According to r2SCAN+rVV10 shifted to the HSE06 gap, V₂Se₃ [C2/m, monoclinic] has a calculated absorption onset energy minus bandgap of 0.08 eV, a lowest photon energy with direct absorption coefficient α_dir ≥ 10 μm⁻¹ of 0.61 eV, an absorption coefficient at 589 nm from direct transitions of 33 per μm and a theoretical maximum power conversion efficiency of a 0.5 μm thick solar cell from direct absorption of 5.3 %. According to DFT-r2SCAN, Ta3Ru4Cu [Pmmm] (remark: metallic, and in good metals electrons carry most of the heat) has a B/G of 2.70, a longitudinal wave velocity of 5.27 km/s, a transverse sound velocity of 2.62 km/s, a Debye sound velocity v_D of 2.94 km/s, a Debye characteristic temperature of 355 K and a minimum lattice contribution to the thermal conductivity of 0.96 W/m-K. According to DFT-r2SCAN, Sr₂CaPd₂ [P4/mbm, tetragonal] has a smallest palladium–palladium separation d_min of 2.84 Å, a minimum calcium–palladium bond distance d_min of 3.17 Å and a minimum strontium–palladium bond distance d_min of 3.23 Å. At the DFT-r2SCAN level, MnAg2Zn4 [Cmmm] shows a Mn 3d partial density of states at the Fermi level per eV per Mn atom of 0.74, an Ag 4d partial density of states at the Fermi level per eV per Ag atom of 0.035 and a Zn 3d partial density of states at the Fermi level per eV per Zn atom of 0.008. At the DFT-r2SCAN level, YScSn [P4/nmm, tetragonal] shows a number of 5p electrons per tin atom in filled states of 3.4 and a mean energy of the filled tin 5p states measured from the Fermi level of -2.14 eV. At the DFT-r2SCAN level, CrCo₂Zn₂ [I4/mmm, tetragonal] shows a Cr 3d partial density of states at the Fermi level per eV per Cr atom of 0.84, a Co 3d partial density of states at the Fermi level per eV per Co atom of 0.38 and a Zn 3d partial density of states at the Fermi level per eV per Zn atom of 0.010. At the DFT-r2SCAN level, Zn₂Ti₂SnO₇ [Cmcm, orthorhombic] shows a B/G of 2.05, a longitudinal wave velocity of 4.84 km/s, a transverse sound velocity of 2.63 km/s, a Debye sound velocity v_D of 2.93 km/s, a Debye characteristic temperature of 366 K and a minimum lattice contribution to the thermal conductivity of 0.99 W/m-K. According to DFT-r2SCAN, Rh₂AuSn₂ [P4/mbm, tetragonal] has a calculated electronic band gap E_g with SOC included of 0.00 eV. At the DFT-r2SCAN level, Ho₂Fe₂Si₂C [C2/m, monoclinic] shows a mean atoms-in-molecules (AIM) basin volume for Ho of 15.3 Å^3, a mean atoms-in-molecules (AIM) basin volume for Fe of 13.2 Å^3, a mean atoms-in-molecules (AIM) basin volume for Si of 18.9 Å^3 and a mean atoms-in-molecules (AIM) basin volume for C of 12.8 Å^3. At the r2SCAN+rVV10 level, CsNa₂PuCl₆ [R3, rhombohedral] shows a mean atomic volume of 29 Å^3/atom. At the r2SCAN+U level, TlPuSn₂Cl₈ [P1̄, triclinic] shows an energy above the ground-state hull of 45 meV/atom and a D_calc of 4.13 g/cm3. At the DFT-r2SCAN level, BaNiIn₆ [P4/mmm, tetragonal] shows a Ba 5d partial density of states at the Fermi level per eV per Ba atom of 0.36, a Ni 3d partial density of states at the Fermi level per eV per Ni atom of 0.32, an In 5s partial density of states at the Fermi level per eV per In atom of 0.044 and an In 5p partial density of states at the Fermi level per eV per In atom of 0.26. At the DFT-r2SCAN level, HgGa₄P₄Se [R3m, rhombohedral] shows a number of 5d electrons per mercury atom in filled states of 9.9, a VBM-referenced center of mass of the occupied Hg 5d partial DOS of -7.10 eV, a number of 4s electrons per gallium atom in filled states of 1.0, a VBM-referenced center of mass of the occupied Ga 4s partial DOS of -7.54 eV, a number of 4p electrons per gallium atom in filled states of 1.8 and a number of 3p electrons per phosphorus atom in filled states of 3.8. According to r2SCAN+rVV10, Ba₃SeF₃ [R3̄, rhombohedral] has a number of electrons outside the atoms per formula unit of 0.35. At the DFT-r2SCAN level, Hf₂Zr₃Sb₃ [P6₃/mcm, hexagonal] shows a Hf 5d partial density of states at the Fermi level per eV per Hf atom of 0.69, a Zr 4d partial density of states at the Fermi level per eV per Zr atom of 1.11, a Sb 5s partial density of states at the Fermi level per eV per Sb atom of 0.010 and a Sb 5p partial density of states at the Fermi level per eV per Sb atom of 0.091. According to r2SCAN shifted to the HSE06 gap + SOC, mimetite (Pb₅(AsO₄)₃Cl) has a lowest photon energy with direct absorption coefficient α_dir ≥ 1 μm⁻¹ of 4.29 eV, a calculated absorption onset energy minus bandgap of 0.31 eV, a lowest photon energy with direct absorption coefficient α_dir ≥ 10 μm⁻¹ of 4.57 eV, an absorption coefficient at 589 nm from direct transitions of 0.00 per μm and a theoretical maximum power conversion efficiency of a 0.5 μm thick solar cell from direct absorption of 0.0 %. According to DFT-r2SCAN, ZrGeTe [P4/nmm] has a mean atoms-in-molecules (AIM) basin volume for Zr of 15.0 Å^3, a mean atoms-in-molecules (AIM) basin volume for Ge of 20.2 Å^3 and a mean atoms-in-molecules (AIM) basin volume for Te of 36.3 Å^3. According to DFT-r2SCAN, YBiO₄ [I4₁/a, tetragonal] has an energy above the ground-state hull of 8 meV/atom, an E_coh of 5.16 eV/atom, a D_calc of 7.59 g/cm3 and a formation enthalpy with spin-orbit coupling of -2.128 eV/atom. According to DFT-r2SCAN, CuSc₅S₈ [F4̄3m, cubic] has a second-order elastic constant C11 of 106 GPa, a second-order elastic constant C12 of 66.2 GPa and a second-order elastic constant C44 of 34.9 GPa. According to DFT-r2SCAN, Pd₂ZnAl [P4/mmm, tetragonal] has a size of the Zn NMR quadrupolar coupling C_Q of 1.55 MHz, a highest zero-field quadrupole resonance frequency of the Zn nuclei of 0.465 MHz and an Al-site V_zz of -0.01 ×10²¹ V/m². At the r2SCAN+rVV10 level, LaIn₂Bi [P4/mmm, tetragonal] shows a mean atoms-in-molecules (AIM) basin volume for La of 23.7 Å^3, a mean atoms-in-molecules (AIM) basin volume for In of 27.6 Å^3 and a mean atoms-in-molecules (AIM) basin volume for Bi of 33.6 Å^3. According to DFT-r2SCAN, ScNi₂Si₂ [I4/mmm, tetragonal] has a Sc-site V_zz of 0.31 ×10²¹ V/m², a scandium electric field gradient (EFG) asymmetry parameter of 0.00, a size of the Sc NMR quadrupolar coupling C_Q of 1.65 MHz, a highest zero-field quadrupole resonance frequency of the Sc nuclei of 0.353 MHz, a Ni-site V_zz of 0.40 ×10²¹ V/m² and a nickel electric field gradient (EFG) asymmetry parameter of 0.00. According to r2SCAN+rVV10, C₁₀H₁₈AgN₃O₆ [P1̄, triclinic] has a hole mass along the a-axis of 2.0 m0 and a hole effective mass at 17° from the c* axis of 22 m0. At the r2SCAN+rVV10 level, Ge₃As₂P [C2/m, monoclinic] shows a valence-band density-of-states effective mass of 0.87 m0, an effective density of states at the valence band edge at room temperature of 2.1e+19 cm^-3 and an energy offset between the first and second valence bands of 0.48 eV. At the DFT-r2SCAN level, Ti₃VGe₂C₂ [P3m1, trigonal] shows a worst-axis resistivity scaling figure of merit ρ_0 × λ of 21.5 ×10⁻¹⁶ Ω m² and a spin polarization of the current of -9 %. At the DFT-r2SCAN level, Sc₄Mg₃Ga [P4/mmm, tetragonal] shows a Sc 3d partial density of states at the Fermi level per eV per Sc atom of 1.07, a Ga 4s partial density of states at the Fermi level per eV per Ga atom of 0.014 and a Ga 4p partial density of states at the Fermi level per eV per Ga atom of 0.24. At the DFT-r2SCAN level, Y₂Rh₃Ir₂B₄ [Fmmm, orthorhombic] shows an Y 4d partial density of states at the Fermi level per eV per Y atom of 0.72, a Rh 4d partial density of states at the Fermi level per eV per Rh atom of 0.34, an Ir 5d partial density of states at the Fermi level per eV per Ir atom of 0.19 and a B 2p partial density of states at the Fermi level per eV per B atom of 0.17. At the r2SCAN+U+rVV10 shifted to the HSE06 gap level, TlAgMnBr₄ [P2₁/m, monoclinic] shows a RI (long-wavelength limit) of 2.04, an ε_∞ of 4.16, an optical constant n at 589 nm of 2.11, a Δn(λ → ∞) of 0.097, an optical birefringence at 589 nm of 0.110 and a ν_d of 21. At the DFT-r2SCAN level, Mg₃Ni₂In₄ [C2/m, monoclinic] shows an average Mg Bader charge of 1.48 e, an average Ni Bader charge of -0.90 e and an average In Bader charge of -0.66 e. At the DFT-r2SCAN level, YInS3 [R-3] shows an average Y Bader charge of 2.05 e, an average In Bader charge of 1.48 e and an average S Bader charge of -1.18 e. At the r2SCAN+U level, AgCrO₂F₂ [P2₁/m, monoclinic] shows a second-order elastic constant C44 of 18.8 GPa, a second-order elastic constant C55 of 17.0 GPa, a second-order elastic constant C66 of 31.8 GPa, a second-order elastic constant C15 of 5.9 GPa, a second-order elastic constant C25 of 6.1 GPa and a second-order elastic constant C35 of -14.6 GPa. At the r2SCAN+rVV10 level, IrBi₄ [I4₁/a, tetragonal] shows a ΔE_f of 0.1 eV/atom.